Computed values

DFT-r2SCAN predicts that Co2IrPd2 (space group I4/mmm) has a mass density of 12.90 g/cm^3, an energy relative to the most stable decomposition products of 36 meV per atom, a cohesive energy of the solid of 4.93 eV/atom and a total DOS at the Fermi energy of 0.79 per eV per atom.

r²SCAN+rVV10 predicts that ThZrCl8 (space group C2) has a mass density of 3.75 g/cm^3 and a cohesive energy of the solid of 4.59 eV/atom.